* monoclinic TiS₃(001) deposited on TiO₂(100) (P4₂/mnm): r²SCAN+rVV10 work of separation 0.25 J m⁻², minimum atom–atom distance between film and substrate 3.05 Å, interface dipole Δ -0.23 eV